Calculated properties

1. the reaction CH2NH2* → CHNH2* + H* on Ni-terminated δ-Ni2Si(100) (axes b < a < c): RPBE//rev-vdW-DF2 activation energy from the adsorbed reactant 0.90 eV
2. a-In–Ga–Zn–O with cation ratio In:Ga:Zn = 1:3:2, O atom (neighbours Ga at 1.87 Å (which has 4 O), Zn at 1.97 Å (4 O), In at 2.08 Å (4 O), Zn at 2.37 Å (5 O); 5.29 Å from the defect) at an O vacancy holding one H (charge 0; as H on metal; the missing O was bonded to 2 Ga and 1 Zn; nearest metals Ga at 1.9 Å, Zn at 1.9 Å, Ga at 2.5 Å, Ga at 3.2 Å and In at 3.4 Å): r²SCAN (remark: not checked against measurements; a learned potential made the glass; this form is never the stable one in HSE06) contact hyperfine parameter for O-17 -67.4 MHz, ¹⁷O hyperfine principal value (smallest in magnitude) -53.4 MHz, ¹⁷O hyperfine coupling Ayy (intermediate-magnitude principal value) -53.9 MHz, ¹⁷O hyperfine principal value (largest in magnitude) -95.0 MHz